DFT results

| Crystal | Space group | Case | Functional | Remark | Work function φ [eV] | measured |
|---|---|---|---|---|---|---|
| ScAuGe | P6_3mc | (11-20) surface plane, d_slab = 6.5 Å | DFT (PBE) | - | 4.33 | - |
| MgZrN2 | R-3m | (11-20) surface plane, d_slab = 4.8 Å | rVV10 | - | 3.77 | - |
| ReSb4 | P-1 | (010) surface plane, d_slab = 19.4 Å | optB88-vdW | - | 4.64 | - |
| Li2CdSiGe2 | R3m | (11-20) surface plane, d_slab = 8.7 Å | PBEsol+D3(BJ) | doubtful | 3.71 | - |
| NbPS | Immm | (001) surface plane, d_slab = 18.0 Å | DFT-LDA | - | 5.44 | - |
| CoSi2 | - | (110) film, about 8 Å thick, with Fe for the outermost Si | BLYP | - | 4.08 | - |
| SrPd2As2 | I4/mmm | (100) surface plane, d_slab = 6.5 Å | DFT (PBEsol) | - | 3.91 | - |
| TiPdSi2 | Pmn2_1 | (100) surface plane, d_slab = 5.9 Å | PW91 | - | 4.58 | - |
| HfSnS2Se2 | Pm | sheet, 3 layers | PBE+D3(BJ) | doubtful | 5.83 | - |
| Ta | - | (111) film, about 10 Å thick | DFT-LDA | - | 4.12 | - |
| HfCoNiSi2 | C2/m | (010) surface plane, d_slab = 5.5 Å | DFT (PBEsol) | - | 4.70 | - |
| Ti3Sn | Pm-3m | (111) surface plane, d_slab = 4.8 Å | DFT (PBE) | - | 4.24 | - |
| TiPtSi | Pnma | (001) surface plane, d_slab = 11.1 Å | DFT (PBE) | - | 4.23 | - |
| hcp technetium | - | (0001) surface plane, d_slab = 4.4 Å | revPBE | - | 4.62 | Tc (P63/mmc): work function = 4.58 eV (polycrystal) |
| ReGe2 | C2/m | (100) surface plane, d_slab = 12.0 Å | DFT (PBEsol) | - | 4.69 | - |
| NbMo | I4_1/amd | (110) surface plane, d_slab = 4.5 Å | DFT (PBE) | - | 4.01 | - |
| CoNiSi4 | - | film, in (100) orientation,, around 8 Å thick, {110} surface in the parent cubic setting, substitutional Ru on the outermost Co sites | DFT (PBEsol) | - | 5.00 | - |
| Ni (nickel) | - | (110) surface plane, d_slab = 11.0 Å | DFT (PBEsol) | - | 4.63 | work function = 5.04 eV (fcc, single crystal, (110) face, photoemission) |
| V | Im-3m | (110) surface, 8.4 Å film | DFT (PBEsol) | - | 4.90 | V (Im-3m): work function = 4.1 eV |
| NbRh | P4/mmm | (110) surface plane, d_slab = 8.0 Å | DFT (PBEsol) | - | 4.47 | - |
| PdIn2 | I4/mmm | (010) surface plane, d_slab = 9.1 Å | r2SCAN meta-GGA | - | 4.36 | - |
| Fe3Ni2 | Fmmm | (010) surface, 5.6 Å film | DFT (PBEsol) | - | 4.89 | - |
| TiAl | C2/m | (001) surface, 8.6 Å film | DFT (PBEsol) | - | 3.84 | - |
| ε-dititanium nitride | P4_2/mnm | (001) surface plane, d_slab = 7.5 Å | revPBE | - | 2.42 | - |